Computed values

| Compound | Symmetry | System | Functional | Remark | Result | lab value |
|---|---|---|---|---|---|---|
| Hf5TiC2N4 | C2/m | Zr substituting for Hf (site 2 of 3), 20% Zr | rSCAN | - | density of states within about 0.4 eV of the Fermi energy 0.276 states/eV per atom | - |
| orthorhombic B4P3Sb | Amm2 | V_P^0 defect (site 1 of 2), 64-atom cell, from the pure elements | DFT (PBEsol) | - | ΔEf 2.04 eV | - |
| rhombohedral RbAlSbH | R3m | V_Sb^0 defect, 32-atom cell | r2SCAN meta-GGA | doubtful: the moment doesn't fit the electron count, so bands are partly filled on this k-mesh | net magnetic moment of the simulation cell (spin only) 0.556 Bohr magnetons; maximum local spin moment 0.017 Bohr magnetons | - |
| monoclinic AgZnGaS3 (silver zinc gallium sulfide) | Cm | (010) face, 3.8 Å film | DFT (PBEsol) | - | EA 3.65 eV | - |
| orthorhombic Ga5P2Sb3 | Imm2 | - | r²SCAN+D3(BJ)-ATM | - | cell volume per atom 24.8 Å^3/atom | - |
| trigonal Hf4ZrS2Se8 | P3m1 | Zr_i^0 defect, 45-atom cell, from the pure elements | PET-OMat-S+D3(BJ) (machine-learned potential) | - | ΔEf -1.55 eV | - |
| rhombohedral Ti2InN (titanium indium nitride) | R-3m | (11-20) face, 9.2 Å film | HSE06 hybrid DFT | - | computed electronic band gap 0.00 eV | bulk Ti2InN (Cr2AlC type, P63/mmc): band gap = 0 eV (a metal, no gap) |
| orthorhombic MgZrTiO5 (magnesium zirconium titanium oxide) | Cmc21 | N_O defect (site 5 of 5), 10% N | r2SCAN meta-GGA | - | net magnetic moment of the simulation cell (spin only) 1 Bohr magnetons; maximum local spin moment 0.673 Bohr magnetons | - |
| rhombohedral In2O3 | - | Re_In defect, 1 in 16 | r2SCAN meta-GGA | doubtful | substitution energy E_sub 2.46 eV | - |
| hexagonal Ta2Mo5C3N4 | P-6m2 | - | PET-MAD-S 1.6 (machine-learned potential) | - | compression modulus 260 GPa | - |
| GeS2 | Fdd2 | Se substituting for Ge (site 1 of 2), 1 in 12 | SevenNet-l3i5 (machine-learned potential) | - | substitution energy E_sub 2.33 eV | - |
| tetragonal intermetallic Ti2Pt2InBi | I-42d | - | MACE-MPA-0+D3(BJ) (machine-learned potential) | - | cell volume per atom 20.2 Å^3/atom | - |
| triclinic W2NCl8 | P-1 | C_N defect, 1 in 4 | HSE12s | - | density of states within about 0.4 eV of the Fermi energy 0.237 states/eV per atom | - |
| triclinic In4Ga2ScAlO12 | P1 | - | mBJ | - | me* 0.36 m₀ | - |
| Sc3In2Ga2N7 | R3m | - | r2SCAN meta-GGA | - | computed largest spacing between adjacent energy levels near the Fermi level 2.089 eV; computed highest occupied to lowest unoccupied eigenvalue gap 2.089 eV | - |
| tetragonal intermetallic MgScIr4Ga2 | P4/mmm | Ga_Mg^0 defect, 32-atom cell | optB88-vdW | - | density of states within about 0.4 eV of the Fermi energy 0.172 states/eV per atom | - |
| Pt2B (platinum boride) | - | film with its surfaces parallel to the (010) planes, about 8 Å thick | HSE06 hybrid DFT | doubtful | density of states within about 0.2 eV of the Fermi energy 0.211 states/eV per atom | - |
| monoclinic Ti3Mo2C5 (titanium molybdenum carbide) | C2/m | - | DFT (PBEsol) | - | cell volume per atom 9.9 Å^3/atom | - |
| NiV2Se4 (nickel vanadium selenide) | - | film with its surfaces parallel to the (010) planes, about 8 Å thick | r2SCAN meta-GGA | - | work function φ 4.99 eV | - |
| Pd3Zn2Al2 | R-3m | (0001) surface, 13.6 Å film | WC | - | work function φ 3.84 eV | - |
| Al6C3N2 | R-3m | As substituting for Al (next to 3 C), 1 in 18 | r²SCAN+rVV10 | - | substitution energy E_sub 3.89 eV | - |
| Ga2Te5 (gallium telluride) | - | freestanding sheet | DFT (PBEsol) | - | valence band maximum below the vacuum level 4.88 eV | - |
| cubic Ba2ZrSnO6 (barium zirconium tin oxide) | Fm-3m | - | HSE06 hybrid DFT | - | calculated density 6.721 g/cm³; mean nearest-neighbour distance 2.244 Å; length of lattice vector a 8.310 Å; mean interatomic distance between zirconium and its 6 nearest neighbouring atoms 2.087 Å; mean interatomic distance between tin and its 6 nearest neighbouring atoms 2.068 Å | - |
| monoclinic CsLiMgS2 (cesium lithium magnesium sulfide) | C2/m | Te_S defect (5-fold site), 1 in 12 | PBEsol+D3(BJ) | - | computed largest spacing between adjacent energy levels near the Fermi level 2.501 eV; computed highest occupied to lowest unoccupied eigenvalue gap 2.501 eV | - |